With r²SCAN+rVV10, we obtain for a Si dangling bond (backed by two Si and one O) near the interface of HfSiO4 on Si(001) (0.7 Å into the Si from interface 1, the upper (001) face of Si against HfSiO4, total charge 0, reaction: Si• + HF → Si-F + H) (remark: one path at one site in one model; the released atom ends up bonded, not free; not checked against measurements) a ΔE‡ (forward) of 0.98 eV, an E$_{a}$,rev of 1.82 eV and a reaction energy of -0.85 eV.
Calculations on an As dangling-bond defect (Ga2In back-bonded) in the near-interface region of the Al$_{2}$O$_{3}$/In$_{0.5}$Ga$_{0.5}$As(110) stack (1.1 Å into the In0.5Ga0.5As from interface 2, the lower (110) face of In0.5Ga0.5As against Al2O3, total charge 0, reaction: As-H → bare As + H on a nearby anion) with RPBE (remark: one path at one site in one model; an end point may not be fully relaxed; more than one step, with one saddle converged; the path dips below its start; not checked against measurements) yield a ΔE‡ (forward) of 0.96 eV.
With RPBE, we obtain for near-interface Ge dangling bond (back bonds: 2 Ge, 1 O) in Al$_{2}$O$_{3}$ on Ge(001) (0.3 Å into the Ge from interface 2, the lower (001) face of Ge against Al2O3, total charge 0, reaction: Ge-H + HF → Ge-F + H2) (remark: one path at one site in one model; the reactants have a lower arrangement; not checked against measurements) a ΔE‡ (forward) of 1.18 eV.
Calculations on a normal Si-Si bond close to the Si(001)/SiO$_{2}$ interface in model 2 (1.9 Å into the Si from interface 1, total charge 0, reaction: Si-Si + HF → Si-F + H-Si) with r²SCAN+rVV10 (remark: one path at one site in one model; an end point may not be fully relaxed; the reactants have a lower arrangement; not checked against measurements) yield a ΔE‡ (forward) of 1.52 eV and a reaction energy of -0.83 eV.